crystal; symmetry; case; method; remark; computed bandgap [eV]; lab value
Nb2O5 (diniobium pentoxide); C2/m; -; DD-r2SCANH; doubtful: a label or description may not fit the structure that was computed; 5.10; Nb2O5 (amorphous): band gap 3.4 eV
ordered Mg0.5Zn0.5Pt3; Fm-3m; (111) biaxial strain, ε = -0.8%; WC; -; 0.00; -
Pd2Rh7Ni; C2; (001) biaxial strain, ε = +0.8%; PBEsol; -; 0.00; -
CoFeF6; R-3; -; HISS; -; 5.01; -